Calculated properties

* NiCoTe4 in #12: r²SCAN+rVV10 nearest neighbours (Co–Te) 2.53 Å, nearest neighbours (Ni–Te) 2.56 Å
* LaPS in #62: r2SCAN meta-GGA nearest neighbours (P–P) 2.23 Å, nearest neighbours (La–S) 2.89 Å
* Be2SeS in I-42d: r2SCAN meta-GGA nearest neighbours (Be–S) 2.12 Å, nearest neighbours (Be–Se) 2.22 Å
* YAlSe3 in #36: r²SCAN+rVV10 nearest neighbours (Al–Se) 2.34 Å, nearest neighbours (Y–Se) 2.78 Å
* PtAlTe4 in C2/m: r²SCAN+rVV10 nearest neighbours (Pt–Te) 2.70 Å, nearest neighbours (Al–Te) 2.76 Å
* Sr4Ta2O9 in #176: r2SCAN meta-GGA nearest neighbours (Ta–O) 1.89 Å, nearest neighbours (Sr–O) 2.46 Å
* N-niobia in #12: r2SCAN meta-GGA nearest neighbours (Nb–O) 1.75 Å
* Nb2CSe2 in #164: r²SCAN+rVV10 nearest neighbours (Nb–C) 2.24 Å, nearest neighbours (Nb–Se) 2.62 Å
* C10H12Cl2CuN4O2 in #2: r²SCAN+rVV10 nearest neighbours (O–H) 0.98 Å, nearest neighbours (C–H) 1.08 Å, nearest neighbours (N–N) 1.26 Å, nearest neighbours (C–N) 1.33 Å, nearest neighbours (Cu–O) 1.95 Å, nearest neighbours (H–Cl) 2.15 Å
* NiZrSnS3 in P21/m: r²SCAN+rVV10 nearest neighbours (Ni–S) 2.22 Å, nearest neighbours (Zr–S) 2.51 Å, nearest neighbours (Sn–S) 2.77 Å
* Heusler Fe2VGa: r2SCAN meta-GGA nearest neighbours (Fe–Ga) 2.51 Å, nearest neighbours (Fe–V) 2.51 Å
* AgHI2 in Pccm: r²SCAN+rVV10 nearest neighbours (H–I) 1.93 Å, nearest neighbours (Ag–I) 2.84 Å
* magnesium diselenite (MgSe2O5) in #60: r2SCAN meta-GGA nearest neighbours (Se–O) 1.67 Å, nearest neighbours (Mg–O) 2.10 Å
* ordered W0.5Mo0.5Te2 in #8: r²SCAN+rVV10 nearest neighbours (Mo–Te) 2.70 Å, nearest neighbours (W–Te) 2.70 Å
* HfGe2O6 in C2/c: r2SCAN meta-GGA nearest neighbours (Ge–O) 1.73 Å, nearest neighbours (Hf–O) 1.97 Å
* Hg(PF6)Br in P1: r²SCAN+rVV10 nearest neighbours (P–F) 1.58 Å, nearest neighbours (Hg–F) 2.47 Å, nearest neighbours (Hg–Br) 2.53 Å